Calculations on the removal of one surface atom as CuF2(g) on F/Cu(110) with 5.6 F atoms nm⁻² adsorbed on the originally clean surface (0.72 nm^2 surface supercell) with r2SCAN+rVV10 (remark: not checked against measurements; an upper bound) yield a removal energy at the easiest site found, with any ligands taken from the surface of 4.55 eV. Calculations on the (01-12) surface of aluminum nitride AlN (space group P6_3mc, hexagonal) (18.3 Å WZ slab, (1×1) relaxed, corrugated N-terminated faces interlocking by 0.61 Å, Al site 1.29 Å inward of one face's outermost atom) with DFT (r2SCAN) (remark: may depend on the slab's thickness) yield a z − z_bulk (z along the outward surface normal) of 0.01 angstrom, an in-plane shift Δr∥ from the bulk lattice site of 0.13 angstrom, a Bader charge of 1.88 e, a minimum Al-N distance of 1.842 angstrom and an atomic moment μat of 0.06 Bohr magnetons.